Formula  Symmetry  System  Functional  Result  experiment
alpha-Sr2VO4  I4/mmm  (001) surface, 6.3 Å film  SevenNet-l3i5 (machine-learned potential)  surface energy per unit area 0.51 J/m^2  -
KGaSb₄ (potassium gallium antimonide)  Pnma  substitutional aluminum impurity at the gallium site (AlGa), 1-in-8 replacement  HSE06  computed max. energy gap near E_F 0.794 eV; computed E_LUMO − E_HOMO 0.794 eV  -
Ti₂Cr₂C₃N  R-3m  -  PBEsol  min. optical phonon freq. at Γ (imag. as negative) 120.8 1/cm  -
NbTe₂ (niobium telluride)  P-6m2  two-dimensional (2D) nanosheet, 3 ML  HSEsol  computed bandgap 0.00 eV  bulk NbTe2 (phase not stated): band gap = 0 eV (metallic, no gap)